crystal  symmetry  system  method  result
orthorhombic RhNiPt2Al4  Imm2  -2.4% strain along [010], no Poisson relaxation  DFT-PBEsol  theoretical band gap 0.00 eV
SrLaScO4  I4mm  -  MACE-MPA-0 (machine-learned potential)  volume 14.8 Å³ per atom
C2I4O2Pt2  C2/c  -  sX-LDA  theoretical smallest direct gap 2.155 eV
monoclinic InSb3STe5  Cm  -  DFT-r2SCAN  theoretical smallest direct gap 0.604 eV
monoclinic InAl4BAs6  Cm  -  DFT-PBEsol  volume 22.1 Å³ per atom
cubic TiMo2  Fd-3m  -  EAM (force field)  longitudinal speed of sound in a polycrystal 5.804 km/s; transverse speed of sound in a polycrystal 3.038 km/s; elastic Debye temperature 389.1 K
monoclinic Mn3Pd5  P2/m  -  PBEsol+DMFT  largest lasting moment of a d shell in the paramagnet 3.980 μB; largest instantaneous moment of a d shell 4.069 μB
monoclinic K2Au2SeS5  C2  -  BLYP  volume 29.8 Å³ per atom
triclinic Ba2Se3  P-1  -  DFT-PBEsol  lattice constant a 5.096 Å; lattice constant b 5.121 Å; lattice constant c 6.619 Å; density 5.194 g/cm³; mean distance to the nearest neighbour 2.895 Å
tetragonal TiHfIn  P4/nmm  -  DFT-PBEsol  volume 20.7 Å³ per atom
orthorhombic Hf3SnSi  Cmmm  -  DFT-PBEsol  energy of formation -0.61 eV per atom
tetragonal Ca4Mn4P4CN3  I4mm  -  DFT-HSE06  theoretical band gap 0.00 eV